First-principles data

We ran PBE0-D3(BJ)//ωB97X-D3(BJ) on the gas-phase dissociative ionization e⁻ + Hf(OMe) → Hf + OCH3⁺ (rearranged) + 2 e⁻ (remark: not checked against measurements; an atom's spin-orbit lowering may be too small) and found that its thermochemical threshold E$_{th}$(0 K) is 12.44 eV.